Simulation summary

crystal & symmetry & system & functional & remark & result \\
\hline
Ba2ScRuO6 & Fm-3m & neutral O vacancy, 30-atom cell & HSE06 hybrid DFT & not the ground state & theoretical widest DOS gap near the Fermi level E_F 0.846 eV; theoretical energy separation between the highest filled and lowest empty states 0.000 eV; cell spin magnetic moment 9 Bohr magnetons; largest on-site spin moment 2.467 Bohr magnetons \\
K2Au2ZrTe4 & No. 21 & - & HSE06 hybrid DFT & - & crystal density 5.952 g/cm³; mean nearest-neighbour distance 2.985 Å; a-axis length 6.382 Å; unit cell dimension b 14.71 Å; lattice parameter c 6.381 Å; avg. distance from Au to its 4 NNs 2.784 Å \\
Ba8Ca & No. 139 & (100)-oriented surface, slab thickness = 12.8 Å & HISS & doubtful: it includes the strain energy of another functional's geometry & surface energy γ 0.38 J/m^2 \\
ordered Mg0.5Hg0.25Zn0.25S & No. 121 & - & HSE06 hybrid DFT & - & theoretical bandgap energy 2.80 eV \\
Sc3Rh2Ag & No. 123 & (110)-oriented surface, slab thickness = 6.8 Å & HSE06 hybrid DFT & - & electronic density of states near the Fermi level (within about 0.2 eV) 0.537 states/eV per atom \\
Pd7Cu2 & No. 12 & - & PET-OMAD-S (machine-learned potential) & - & G_VRH 50.16 GPa; isotropic Young's modulus in the Voigt–Reuss–Hill (VRH) scheme 137.8 GPa; ν_VRH 0.373; isotropic aggregate V_P 4.628 km s⁻¹; transverse acoustic velocity v_T in polycrystalline form 2.081 km s⁻¹; Debye temperature from elastic constants 290.7 K \\
Zr2PtGe & P21/m & (010) surface, 7.8 Å film & vdW-DF3-opt1 & - & theoretical bandgap energy 0.00 eV \\
Sc2PBi & No. 166 & - & r2SCAN+D3(BJ)-ATM & - & electronic density of states near the Fermi level (within about 0.4 eV) 0.331 states/eV per atom \\
NaBi3O4Br2 & Amm2 & (110) surface, 3.9 Å film & HSE06 hybrid DFT & - & conduction band minimum below the vacuum level 2.69 eV \\
Cu2Sn3 & - & (0001)-oriented slab, ca. 8 Å thick, outermost copper exchanged for nickel & r2SCAN meta-GGA & - & E_vac − E_F 4.04 eV \\
TaRuCo2 & No. 139 & neutral V_Ta center, 32 atoms per supercell & HISS & - & electronic density of states near the Fermi level (within about 0.4 eV) 0.594 states/eV per atom \\
DyAl2Si2 & No. 164 & - & MS-B86bl & not the ground state & net spin moment 0.95 μB/atom \\
La2Cu2SO3 & No. 166 & - & MACE-MPA-0 (machine-learned potential) & - & elastic tensor component C11 93.22 GPa; elastic tensor component C12 63.17 GPa; elastic tensor component C13 58.28 GPa; elastic tensor component C33 135.4 GPa; elastic tensor component C44 -1.43 GPa; ω_max(Γ) of the simulation cell 634.0 cm-1 \\
Ag3SeF2 & No. 71 & neutral V_Se center, 30 atoms per supercell & BLYP & - & electronic density of states near the Fermi level (within about 0.4 eV) 0.202 states/eV per atom \\
K2ScSbTe4 & No. 10 & - & HSE06 hybrid DFT & - & ΔH_f -1.02 eV/atom \\
ordered Zr0.5Ti0.5Pd7 & No. 123 & neutral V_Pd center (site 4 of 5), vs. pure elements, 32 atoms/cell & r2SCAN meta-GGA & - & energy of formation 1.44 eV \\